Simulation summary

When the P_S defect (site 1 of 2) in Cd3SSe2 [Cm, monoclinic] (1 in 6) is calculated with PBEsol (remark: doubtful), the total spin moment per cell is 0.296 Bohr magnetons and the maximum local spin moment is 0.060 Bohr magnetons.
When the neutral Zr_Hf defect in HfN3TiZr [P3m1, trigonal] (24-atom cell) is calculated with r²SCAN, the mean radial displacement of the defect's first coordination shell (positive outward) is 0.038 Å and the largest host-atom relaxation distance is 0.039 Å.
When TaNbP2 [Cm] is calculated with r²SCAN, the ΔHf is -1.1 eV per atom.
When spinel ZnGa2O4 [Fd-3m] is calculated with PBE, the atomic volume is 11 Å³ per atom.
We ran PBE+D4 on the (001) surface of KF [Fm-3m] (5.3 Å film) (remark: doubtful: it includes the strain energy of another functional's geometry) and found that its surface energy σ is 0.2 J m⁻².
When the neutral V_O defect (site 1 of 2) in HfO8Si2Zr [I-4m2, tetragonal] (36-atom cell, from the pure elements) is calculated with r²SCAN+rVV10 (remark: doubtful: it includes the strain energy of another functional's geometry), the formation enthalpy is 6.4 eV.
Experimentally, NbSi2 (P6222) has a work function of 4.34 eV. We ran PBE on hexagonal NbSi2(0001) (10.9 Å film) and found that its workfunction is 3.9 eV.
When the neutral Te_Ge defect in a sheet of GeTe (36-atom cell) is calculated with PBEsol, the geometric thickness (center to center of the outermost atoms) is 3.707 Å, the mean radial displacement of the defect's first coordination shell (positive outward) is 0.053 Å and the largest host-atom relaxation distance is 0.169 Å.
When the W_Ta defect in Al5TaTi2 [P4/mmm, tetragonal] (1 in 4) is calculated with PBEsol, the a is 3.897 Å, the unit-cell parameter c is 8.247 Å, the avg. dopant–NN distance (12 neighbors) is 2.777 Å and the lattice volume change on a per-atom basis is -0.632 %.
When Cr2MoO12Sr4W [I4/mmm, tetragonal] is calculated with PBE (remark: not the ground state), the mean density of states in a window of roughly ±0.4 eV centred on EF is 0.270 states/eV per atom, the spin polarization near EF is 14.90 % and the maximum local spin moment is 2.223 Bohr magnetons.
When a two-dimensional structure of MoS6VW [Cm, monoclinic] (2 layers) is calculated with r²SCAN+D3(BJ), the cleaving energy is 0.5 J m⁻².
We ran HSE06 on KO2Sc(11-20) [R-3m, rhombohedral] (8.0 Å film) and found that its theoretical smallest valence-to-conduction band gap at the same k-point is 3.520 eV.